DFT results

Compound, Symmetry, Functional, Remark, Energy of mixing from BaAlGeH and SrAlGeH in the P3m1 structure [meV/atom]
Al3Ba2Ge3H3Sr, No. 146, SCAN, doubtful: it includes the strain energy of another functional's geometry, 2.655